DFT results

formula, case, method, remark, "core-level N 1s binding energy (from the vacuum level of the adsorbate-free surface, calibrated to one measured line) [eV]", core-level N 1s binding-energy shift (relative to the substrate's own line) [eV]
β-Si3N4(10-10) with 4.5 NH2 and 4.5 NH per nm², "surface N atom (bonded to 2 H and Si, and to Al of the adsorbate; donating 2 H bonds to N; 0.1 Å above the adsorbate-free surface's top heavy atom) beside intact adsorbed AlMe3, coverage 0.76 per nm²", HSE06 ΔSCF on r2SCAN+rVV10 geometries, "its lab check passed, but had no case like this", 402.83, 1.43